Calculated properties

r2SCAN gives BeGa₄Ir₅ [#123] an absorption of a small sphere in water (400 to 700 nm) of 15 μm²/μm³ and an absorption of a small sphere in water (700 to 1350 nm) of 6.9 μm²/μm³.